Calculated properties

Calculations on SnSi4C7 (space group P-6) with GFN1-xTB (tight binding) yield an electron band mass of 0.25 m₀. With GGA-PBE, we obtain for BiSc3N4 (space group C2/m) (at the lattice parameters of YSc3N4) an electron band mass of 0.51 m₀. Calculations on LaBiGa2O6 (space group P4/mmm) with GGA-PBE (remark: doubtful) yield an electron band mass of 0.43 m₀. Calculations on Sr2TiMnO6 (space group Fm-3m) (+5.4% shear deformation between [001] and [110]) with GGA-PBE (remark: doubtful: the result may have an error that comes from the set-up or the analysis) yield an electron band mass of 0.53 m₀.